Calculated properties

compound; space group; system; method; remark; ΔEf [eV]
Ca₂Ir₄Ga₃Al; #115; v_Ca× center, vs. pure elements, 30 atoms/cell; PBEsol; -; 4.16
YNb₂Ru₃; #123; Ru_Nb× center, vs. pure elements, 24 atoms/cell; r2SCAN+D3(BJ); -; 1.83
Cs2Y2S3Te; P3m1; neutral Cs interstitial, 32-atom cell, from the pure elements; HSE06; -; 3.55
Ba2MgPd4Sb3; P-4m2; neutral Pd vacancy (site 1 of 3), 40-atom cell, from the pure elements; PET-MAD-S 1.6 (machine-learned potential); -; 1.13
Ti₄CoAg; #123; v_Ag× center, vs. pure elements, 24 atoms/cell; r2SCAN; -; 1.51
Ba₂InGa₇; #115; v_Ga× center (site 4 of 5), vs. pure elements, 30 atoms/cell; BEEF-vdW; doubtful: it includes the strain energy of another functional's geometry; 1.03
Ti₄As₃; #220; Asᵢ× center, 28-atom cell, As-rich growth conditions; r2SCAN; -; 4.66
Y₃MoC₃; #63; v_Mo× center, vs. pure elements, 28 atoms/cell; PET-OMAD-S (machine-learned potential); -; 5.31
BaZnIn₆; #123; Baᵢ× center, vs. pure elements, 32 atoms/cell; r2SCAN+rVV10; -; 1.53
NpOSe; #129; v_Np× center, vs. pure elements, 24 atoms/cell; r2SCAN; doubtful: it includes the strain energy of another functional's geometry; 7.43
Sc₆IrSb₂; #157; v_Sc× center (12-fold site), vs. pure elements, 27 atoms/cell; r2SCAN; -; 1.92
Sc2TeSe; P-6m2; neutral Se-on-Te antisite, 48-atom cell, from the pure elements; r2SCAN+rVV10; -; -0.90